{"formula": "Si(100)-p(2×2) (clean, buckled dimers)", "case": "surface Si atom (bonded to 3 Si, and to O of the adsorbate; 0.5 Å below the adsorbate-free surface's top heavy atom; one of 2 alike) beside intact adsorbed Ti(OMe)4, surface coverage 0.85 nm⁻²", "xc": "HSE06 ΔSCF on r2SCAN+rVV10 geometries", "remark": "its lab check passed, but had no case like this", "core-level Si 2p3/2 binding energy (from the vacuum level of the adsorbate-free surface, calibrated to one measured line) [eV]": 105.13, "core-level Si 2p3/2 binding-energy shift (relative to the substrate's own line) [eV]": 0.84}